## oxygen vacancy (V_O) in the vicinity of the Al2O3/Al0.25Ga0.75N(0001) interface, amorphous Al2O3 on Al0.25Ga0.75N(000-1) (N face), interface no. 2, 1.1 Å from the interface into the Al2O3, site with 3 Al nearest neighbours
DFT (r2SCAN) results
remark: one site in one model; shallow levels aren't counted; a nearby site is lower; a lower state of another sort isn't counted; the defect moves or rebonds away from this site; a lower structure may be missing
equilibrium trap charge state with the Fermi level at E_v of Al0.25Ga0.75N: 2 e
stable charge q at the Al0.25Ga0.75N conduction-band edge Fermi level position: 0.00 e